Task: estimate the DFT-PBE result for HfZr (space group P-6m2, hexagonal) (pressure: 4.5 GPa).
Answer: change in volume -4.078 %

Q: What does PBE+U give for F5SrV (space group C2/c, monoclinic)?
A: The largest spin moment on one atom is 1.900 μB.

Q: What does MACE-MPA-0 (machine-learned potential) give for CoIrSi2 (space group Pmn21, orthorhombic) (remark: doubtful: it relaxed to a cell whose proportions differ from the given one's by over 8%)?
A: The bulk modulus is 188 GPa.

Task: estimate the DFT-PBEsol result for Rb6BiAs (space group P4/mmm).
Answer: formation energy -0.28 eV per atom